Calculated properties

When ordered Mg0.25Hg0.5Zn0.25Se (I-4, tetragonal) is calculated with r2SCAN+rVV10, the E_b (hydrogenic donor) is 6.6 meV, the donor Bohr radius is 77.5 angstrom and the ε_static (point-charge screening) is 14.1.
When Sc6ThHf7N14 (R-3, rhombohedral) is calculated with r²SCAN, the E_form is -2.02 eV per atom.
We ran HSE on LiSr2Mg2ScN4 (P21, monoclinic) and found that its theoretical VBM–CBM gap is 2.78 eV.
We ran r²SCAN on Ti3Nb2N6 (Cmmm, orthorhombic) and found that its V/N is 10.5 Å³/atom.